Formula & Space group & Functional & Volume [Å³/atom] \\
\hline
HfZrMo$_2$N$_4$ & P3m1 & rev-vdW-DF2 & 13.2 \\